formula; system; theory; isotropic ¹³C hyperfine coupling constant [MHz]; dipolar ¹³C hyperfine coupling constant T (A∥ = a_iso + 2T) [MHz]; net spin within the atom's Voronoi cell [electrons]
cubic diamond (C); substitutional aluminum dopant (Al_C), charge 0, spin 1/2, about C3v symmetry, nucleus: C with 3 C at 1.50 to 1.52 Å and 1 Al at 1.77 Å, 2.92 Å from the atom with the most spin, mean of 3 alike; DD-PBE0 on HSE06 geometries; 2.63; 4.52; 0.032